First-principles data

When N_O in amorphous In-Ga-Zn-O (In:Ga:Zn = 3:1:2) (O site with Ga–O = 1.80 Å and In–O = 2.07, 2.24 Å before defect formation) is calculated with HSE06 (remark: a learned potential made the glass; not checked against measurements, and a related check on crystals missed; a single hole may be bound too weakly; one site in one model), the transition level below conduction band (+1/0) is 0.11 eV, the transition level below conduction band (0/-1) is 0.50 eV, the transition level above valence band (+1/0) is 2.11 eV and the transition level above valence band (0/-1) is 1.71 eV.
We ran LAK + Boltzmann transport with a constant mean free path on PdTl2 in I4/mcm (r2SCAN-relaxed structure) (remark: not checked against measurements) and found that its transverse orbital magnetoresistance Δρ/ρ (averaged over three axes, with field times mean free path at 100 T nm) is 3.0 %, its transverse orbital magnetoresistance Δρ/ρ (averaged over three axes, with field times mean free path at 1000 T nm) is 87 %, its longitudinal orbital magnetoresistance Δρ/ρ (averaged over three axes, with field times mean free path at 100 T nm) is 1.4 % and its longitudinal orbital magnetoresistance Δρ/ρ (averaged over three axes, with field times mean free path at 1000 T nm) is 28 %.
We ran RPBE//rev-vdW-DF2 on the reaction 2 NH2* → NH3* + NH* on N-terminated ε-TaN(10-11) (remark: not checked against measurements) and found that its reaction energy (each species adsorbed separately) is 0.49 eV.
When Si-O bond breaking by HF in the water-solvated Si(CH3)(OH)2-OH cluster model of a low-permittivity organosilicate (3 extra explicit H2O, [etchant] = 1 M, associative pathway) is calculated with PBE0-D3(BJ)/SMD//B3LYP-D4 (remark: this method missed its lab check), the Gibbs energy of the reactant complex relative to the separated reactants (25 °C) is 13.3 kJ/mol, the Gibbs energy of the first transition state relative to the separated reactants (Si-F forms and H transfer, 25 °C) is 74.7 kJ/mol, the Gibbs energy of the first intermediate relative to the separated reactants (adduct, 25 °C) is 66.7 kJ/mol, the Gibbs energy of the second intermediate relative to the separated reactants (adduct, 25 °C) is 34.8 kJ/mol, the Gibbs energy of the third intermediate relative to the separated reactants (adduct, 25 °C) is 34.7 kJ/mol and the Gibbs energy of the product complex relative to the separated reactants (25 °C) is -6.3 kJ/mol.
We ran r2SCAN on an O atom (bonded to 1 In and 2 Ga; 3.43 Å from the defect) at interstitial H (charge +1; as a hydroxyl; nearest metals Ga at 2.3 Å, Ga at 2.6 Å, Ga at 2.6 Å, Ga at 2.7 Å and Ga at 2.9 Å) in amorphous indium-gallium oxide (1:5 In:Ga) (remark: not checked against measurements; a learned potential made the glass; without the cell's charged background, about 0.2 eV higher per unit of positive charge; with the core hole its sign may differ) and found that its initial-state O 1s binding-energy shift (relative to its element's mean in the defect-free film) is -0.20 eV and its initial-state O 1s binding-energy shift (relative to the same atom without the defect) is 0.12 eV.
When the reaction [C5HF6O2]* + RuO4 → [C5HF6O2]O2RuO2* at a full inhibitor layer of hexafluoroacetylacetone (enol) (bound by Hhfac + NH2* → C5HO2F6* + NH3; 1.7 per nm²), less one molecule per cell, on amorphous Si3N4 with surface densities of 4.3 NH2 and 4.3 NH per nm² (10 Pa gas pressure, 1.16 nm² cell) is calculated with transition-state theory on r2SCAN+rVV10 (remark: not checked against measurements; its edge-sharing tetrahedra may be unusually reactive; one patch of a glass that a learned potential made; the product can fall back, so it assumes a further step that takes 1 s; the slab has a lower form; with estimated vibrations), the log10 of the net rate per site in s⁻¹, ignoring competing reactions (150 °C) is 0.7, the log10 of the net rate per site in s⁻¹, ignoring competing reactions (250 °C) is 0.6 and the log10 of the net rate per site in s⁻¹, ignoring competing reactions (350 °C) is -0.7.
We ran r2SCAN ΔSCF on an O atom (neighbours Ga at 1.83 Å (which has 4 O), Zn at 2.11 Å (5 O), In at 2.18 Å (5 O), In at 2.32 Å (5 O); 3.04 Å from the defect) at an O vacancy holding one H (charge -1; as H on metal; the missing O was bonded to 2 In and 1 Zn; nearest metals In at 1.7 Å, In at 2.1 Å, Zn at 2.1 Å, In at 3.4 Å and In at 3.5 Å) in amorphous In-Ga-Zn oxide (In:Ga:Zn = 4:2:3) (remark: not checked against measurements; a learned potential made the glass; metals trap two of the electrons, and in HSE06 such forms are almost never as stable as charge +1; without the cell's charged background, about 0.2 eV higher per unit of positive charge) and found that its core-level O 1s binding-energy shift (relative to its element's mean in the defect-free film) is -0.22 eV.
When a Ga atom (bonded to 4 O; 3.21 Å from the defect) at interstitial H (charge +1; as a hydroxyl; nearest metals Zn at 2.5 Å, In at 2.6 Å, Zn at 2.6 Å, Ga at 2.7 Å and Zn at 2.9 Å) in reduced-density amorphous InGaZnO4 (ρ = 5.53 g cm⁻³) is calculated with r2SCAN (remark: such values missed their lab check; a learned potential made the glass; the structure isn't a minimum in HSE06; includes a lasting rearrangement of the glass), the quadrupole coupling C_Q of ⁷¹Ga is 15.9 MHz and the field-gradient asymmetry η is 0.36.
When a surface Hf atom (bonded to 6 O, and to Cl of the adsorbate; 1.1 Å below the adsorbate-free surface's top heavy atom) beside reacted SiMe3Cl (split into C3H9Si (on O) and Cl (on Hf)) on hydroxylated (001) face of monoclinic-phase HfO2 bearing 7.6 bridging OH groups per square nanometer (adsorbate coverage of 0.95 per nm²) is calculated with r2SCAN on r2SCAN+rVV10 geometries (remark: other products may be lower), the Bader charge of Hf (ground state) is 2.63 e and the Bader charge of Hf (with the core hole, counting its charge) is 2.76 e.
We ran optB88-vdW//rev-vdW-DF2 on the reaction CH2ICHO* → CH2ICO* + H* on Ru(0001) (remark: the same calculation in rev-vdW-DF2 missed its lab check; a reactant or product has no intact minimum; further bonds break past the saddle) and found that its activation barrier from the adsorbed reactant is 0.19 eV and its energy of the transition state relative to the gas-phase reactant is -1.86 eV.
We ran r2SCAN+rVV10 on Yb-doped monoclinic ZrO2 (P21/c) with Yb on 12.5% of cation sites and charge-compensating vacancies on 3.12% of O sites (relaxed lattice parameters and positions (zero stress), one Zr28Yb4O62 SQS, no configurational averaging) and found that its density is 6.199 g/cm³ and its effective polar phonon frequency is 344 cm-1.
When gaseous ZnEt(NEtMe)⁻ (doublet, anion of: ethyl(ethylmethylamido)zinc) is calculated with ωB97X-D3(BJ) (remark: the ion is at best metastable), the Zn-C distance (center to ligand) is 2.032 Å, the Zn-N distance is 1.923 Å and the C-Zn-N angle is 133 degrees.
When XeF2 on clean α-Al2O3(0001) (non-dissociative adsorption, θ = 0.73 nm⁻²) is calculated with r2SCAN+rVV10 (remark: not checked against measurements; at best metastable, as a reacted form is lower in r2SCAN+rVV10), the adsorption energy (negative if bound) is -1.52 eV.
We ran r2SCAN on zincblende AlN with 16.7% Nd cation substitution (relaxed lattice parameters and positions (zero stress), one Al40Nd8N48 SQS, no configurational averaging) (remark: not checked against measurements) and found that its energy relative to the wurtzite phase is 64.9 meV per formula unit.
We ran PBEsol on r2SCAN+rVV10 geometries on La in place of Zr paired with a vacancy of O at the 180° domain wall on (010) in polar orthorhombic (Pca21) ZrO2 (with the tetragonal pattern reversed and the polar layers in register, which is locally Pbca, charge +1, defect at (0, 0, 0) and (-0.25, -0.25, 0.25) of the non-polar parent's cell, 3-fold O site, one defect per 54 Å² of wall) (remark: not checked against measurements; uncorrected for its images' field, which can attract the wall; the defect changes its form as the wall passes) and found that its size of its energy difference between the two domains is 0.001 eV.
When gaseous FeCpCl(CO)⁻ (anion of: carbonylchloro(cyclopentadienyl)iron) is calculated with ωB97M-V//ωB97X-D3(BJ) (remark: a ground state's spin is unsure), the ground-state spin multiplicity is 4.
We ran PBEsol Born charges on the cell's unreacted O-H bonds (5, held in place) around the step O-SiH2I* + H2O → O-SiH2(OH)* + HI (earlier: SiH2I2 binds at O-H and loses I as HI) on (101) surface of α-cristobalite SiO2 with 4.9 Q³ silanols/nm² (1.6 nm² surface cell) (remark: not checked against measurements; the product may have lower forms; rough, from few k-points) and found that its summed infrared intensity of their stretches (after the step, field normal to the surface) is 31 km/mol.
We ran HSE06 on r2SCAN geometries on an O atom (bonded to 2 In and 1 Zn; 3.02 Å from the defect) at an O vacancy holding two H (charge 0; as two H on metals; the missing O was bonded to 3 In and 1 Zn; nearest metals In at 1.9 Å, In at 2.5 Å, In at 2.5 Å, Zn at 2.6 Å and In at 3.6 Å) in amorphous indium gallium zinc oxide with an atomic ratio of In:Ga:Zn = 5:1:3 (remark: such values missed their lab check; a learned potential made the glass) and found that its quadrupole coupling C_Q of ¹⁷O is 4.88 MHz.
We ran HSE06 on r2SCAN geometries on an In atom (bonded to 6 O; 2.71 Å from the defect) at interstitial H (charge +1; as a hydroxyl; nearest metals Zn at 2.3 Å, In at 2.6 Å, In at 2.7 Å, In at 2.9 Å and In at 2.9 Å) in amorphous In-Ga-Zn oxide (In:Ga:Zn = 2:1:1) (remark: such values missed their lab check, which had only other elements; a learned potential made the glass) and found that its quadrupole coupling C_Q of ¹¹⁵In is 134 MHz.
We ran r2SCAN on interstitial O in wurtzite GaN in P63mc (charge 0, Cs symmetry, local vibrational mode: the 2nd highest of 3, in a phonon gap) (remark: its lab check passed, but had no case like this) and found that its isotope shift of the harmonic wavenumber (¹⁸O in place of ¹⁶O at the defect's O) is -2.5 cm-1 and its isotope shift of the harmonic wavenumber (¹⁵N in place of ¹⁴N at an N 1.46 Å from the defect's O) is -8.7 cm-1.
We ran HSE06 on r2SCAN geometries on an O atom (bonded to 3 Ga; 3.33 Å from the defect) at an O vacancy holding one H (charge -1; as H on metal; the missing O was bonded to 3 Ga; nearest metals Ga at 1.8 Å, Ga at 1.9 Å, Ga at 2.4 Å, Ga at 3.3 Å and Ga at 3.6 Å) in amorphous Ga2O3 (remark: such values missed their lab check; a learned potential made the glass; metals trap two of the electrons, and in HSE06 such forms are almost never as stable as charge +1) and found that its quadrupole coupling C_Q of ¹⁷O is 6.28 MHz.
We ran r2SCAN+rVV10 on the reaction Si (adatom) + Al (top layer) → Si (top layer) + Al (adatom) (incorporation of an adatom) on clean AlN(10-10) surface (1.23 nm² supercell) and found that its Bader charge of the Si atom (as an adatom) is 0.39 e and its Bader charge of the Si atom (in the top layer) is 1.98 e.
We ran scalar-relativistic CCSD(T) on an isolated pair of neutral Ne and Ti atoms (lowest electronic state found, relative to the separate atoms) (remark: not checked against measurements) and found that its interaction energy (0.125 Å apart) is 10905.2 eV, its interaction energy (0.15 Å apart) is 7949.8 eV, its interaction energy (0.2 Å apart) is 4573.1 eV, its interaction energy (0.25 Å apart) is 2850.5 eV, its interaction energy (0.3 Å apart) is 1906.2 eV and its interaction energy (0.35 Å apart) is 1350.4 eV.
When SiClF3 adsorbed on Si-terminated MnP-type RhSi(011) (axes b < a < c) is calculated with rev-vdW-DF2, the F-Si bond length within the adsorbate is 1.58 Å and the Si-Cl bond length within the adsorbate is 2.02 Å.
We ran r2SCAN + a Boltzmann size-effect model on SrPd5 in P6/mmm ((11-20)-oriented single crystal, current in the (11-20) plane at 90° to [0001], completely diffuse boundary scattering at the surfaces) (remark: not checked against measurements; its bulk resistivity comes from a calculation that missed its lab check) and found that its square-wire resistivity at 295 K (5 nm wide) is 42.7 μΩ cm, its square-wire resistivity at 295 K (10 nm wide) is 32.3 μΩ cm and its square-wire resistivity at 295 K (20 nm wide) is 27.0 μΩ cm.
When Al(CH3)2Cl on mono-Cl-terminated Ge(100)-2×1 (one Cl per dimer atom) (non-dissociative adsorption, θ = 0.78 nm⁻²) is calculated with r2SCAN+rVV10 (remark: not checked against measurements; counts from the monomer, though the vapour can be largely dimers; at best metastable, as a reacted form is lower in r2SCAN+rVV10), the adsorption energy (negative if bound) is -0.57 eV.
We ran r2SCAN on r2SCAN+rVV10 geometries on one He atom in a-TiO2 (most favorable site in one cell, center to nearest glass atom 2.32 Å before insertion, shortest contact after insertion 2.40 Å for He–O) (remark: not checked against measurements; a learned potential made the glass) and found that its solution energy (from the free gas, negative if bound) is 0.22 eV.
When ZrO2 in the tetragonal P42/nmc phase with 12.5% titanium substitution on the cation sublattice (relaxed lattice parameters and positions (zero stress), one Zr28Ti4O64 SQS, no configurational averaging) is calculated with r2SCAN (remark: not checked against measurements), the calculated band gap (counting any defect levels) is 3.59 eV.
When the isolated neutral Cs–Cs diatomic system (lowest electronic state found, interaction energy divided by the bare nuclear Coulomb repulsion) is calculated with scalar-relativistic r2SCAN (remark: not checked against measurements), the screening function (3.75 Å apart) is 2.69e-06 and the screening function (4 Å apart) is -1.01e-05.
We ran ωB97M-V//PBE0-D3(BJ) on the gas-phase reaction RhCl3 + SiH4 → RhHCl2 + SiH3Cl (remark: not checked against measurements; a ground state's spin is unsure; the reactants first form a complex; the products need a change of spin; a lower saddle may have been missed; oxidative addition wasn't searched) and found that its activation enthalpy at 298 K (one step, from separated reactants) is -50.6 kJ/mol, its Gibbs energy of activation at 298 K and 1 bar (one step, from separated reactants) is -4 kJ/mol, its Gibbs energy of activation at 500 K and 1 bar (one step, from separated reactants) is 27 kJ/mol and its Gibbs energy of activation at 700 K and 1 bar (one step, from separated reactants) is 57 kJ/mol.
We ran rev-vdW-DF2 on AlMe2Cl adsorbed on bare Mo(110) (coverage 0.89 per nm², reacted: split into AlC2H6 (on Mo) and Cl (on Mo), 1 Al-Cl bond opened) (remark: the same calculation in r2SCAN+rVV10 missed its lab check; counts from the monomer, though the vapour can be largely dimers; other products may be lower) and found that its reactive adsorption energy from the gas (negative if exothermic) is -2.49 eV.
When surface-bound PF3 on PtSi (011) in the b < a < c axis setting, Si-terminated is calculated with r2SCAN+rVV10//rev-vdW-DF2 (remark: the same calculation in rev-vdW-DF2 missed its lab check on binding energies), the harmonic free energy of adsorption at 10 Pa (200 °C) is 0.56 eV, the harmonic free energy of adsorption at 10 Pa (300 °C) is 0.81 eV and the harmonic free energy of adsorption at 10 Pa (400 °C) is 1.06 eV.